DFT results

Pd8Sn2Bi [C2/m, No. 12], under uniaxial strain of -1.6% in the [100] direction | DFT-HSE06 | mean atomic volume: 16.9 Å3/atom
VNi2Te6 [C2/m, No. 12], P = 6 GPa | rVV10 | lattice parameter a: 12.02 Å | lattice constant b: 3.664 Å | unit-cell parameter c: 10.41 Å | crystallographic density D_x: 7.443 g/cm3 | avg. NN distance r_NN: 2.585 Å | minimum first-shell coordination distance d_min of Te: 2.559 Å
LiAg2PS4 [I-42m, No. 121] | HSE06@PBE | calculated band gap: 2.87 eV
Au2AgSb [P4/mmm, No. 123] | PET-MAD-S 1.6 (machine-learned potential) | elastic stiffness coefficient c44: 9.78 GPa | Hill-averaged Poisson ratio: 0.466
MnAl2Ge [Cmcm, No. 63] | DFT-PBEsol | mean atomic volume: 14.4 Å3/atom
C12H4N4S3 [Pna2_1, No. 33] | rVV10 (remark: doubtful: the cell isn't fully relaxed) | calculated minimum direct energy gap: 1.228 eV
HP1-SiS2, under uniaxial strain of -2.4% in the [001] direction | PBEsol0 | calculated band gap: 4.94 eV
C5H10N2O5 [C2/c, No. 15], P = 1.5 GPa | r2SCAN+D3(BJ) (remark: doubtful) | orientationally averaged effective hole mass (harmonic average): 7.260 m_e
Cs2TaBr4I2 [I4/mmm, No. 139] | r2SCAN-L (remark: doubtful: a missing or small moment may come from starting with too little spin, or none) | average DOS within approximately ±0.2 eV of the Fermi level: 1.126 states/eV per atom
BaLaTi2O6 [P4/mmm, No. 123], P = 20 GPa | DFT-r2SCAN | average DOS within approximately ±0.2 eV of the Fermi level: 0.239 states/eV per atom
CuSn2O3 [P4mm, No. 99] | OFR2 | average DOS within approximately ±0.4 eV of the Fermi level: 0.260 states/eV per atom
Sn2TaZrO6 [R3m, No. 160] | DFT-PBEsol | heat of formation: -2.25 eV/atom
BeZn5S4Te2 [R3, No. 146] | DFT-r2SCAN | heat of formation: -0.76 eV/atom
MnAl2TiO6 [R3, No. 146], -0.5% isotropic strain within the (0001) plane | rigid-ion Morse (force field) (remark: not the ground state) | strain energy: 0.697 meV per atom | mean in-plane normal stress in the tension-positive convention: -2.333 GPa
rock-salt HfN [Fm-3m], +2.4% uniaxial strain along [111] | DFT-r2SCAN | average DOS within approximately ±0.2 eV of the Fermi level: 0.298 states/eV per atom | average Fermi velocity: 10.78 10⁵ m/s | strain energy: 6.752 meV per atom | uniaxial stress (tension positive): 7.825 GPa
Ba2FeZnN [P4/mmm] | DFT-r2SCAN (remark: not the ground state; doubtful) | elastic stiffness coefficient c33: 237.4 GPa | elastic stiffness coefficient c44: 21.25 GPa | Hill-averaged Poisson ratio: 0.279 | polycrystalline longitudinal sound velocity: 4.132 km/s | transverse wave speed c_T in a polycrystalline solid: 2.289 km/s | θ_D from the mean sound velocity: 264.1 K